Formula & Space group & System & Theory & Remark & Result \\
\hline
Pd$_{6}$Pt$_{3}$Al$_{2}$Li & C2/m, No. 12 & - & r²SCAN+SOC & - & V/N 14.5 Å³ per atom \\
(11$\bar{2}$0)-oriented Li$_{2}$Ba$_{2}$SbBi surface & P$\bar{6}$m2, No. 187 & t$_{film}$ = 12.3 Å & DFT-PBEsol & - & theoretical energy gap 0.42 eV \\
CV2 & Pbcn & (110) surface, 3.5 Å film & DFT (LDA) & doubtful: it includes the strain energy of another functional's geometry & γ$_{surf}$ 3.22 J m⁻² \\
InCu$_{2}$Ba & P6$_{3}$/mmc, No. 194 & - & DFT-r2SCAN & - & heat of formation -0.21 eV per atom \\